Simulation summary

GAM run on Pb8Cd2TeS3Se6 in Pm (remark: doubtful: it includes the strain energy of another functional's geometry) finished: mixing enthalpy with respect to R3m Pb4CdS2Se3 and R3m Pb4CdTe2Se3 = 12.03 meV atom⁻¹